Calculated properties

When Ti-alloyed Cu(100), with a top-layer Ti fraction of 0.25 is calculated with PBEsol (remark: the added element's arrangement is assumed), the first moment of the d-projected DOS of top-layer Cu, relative to the Fermi level is -2.67 eV and the first moment of the d-projected DOS of top-layer Ti, relative to the Fermi level is 0.42 eV.